| Crystal | Space group | Theory | Energy above hull [meV/atom] | Cohesive energy [eV/atom] | Density [g/cm³] |
|---|---|---|---|---|---|
| hexagonal Ba₄Nb₂O₉ | P6₃/m | DFT (r2SCAN) | 0.0 | 6.25 | 5.49 |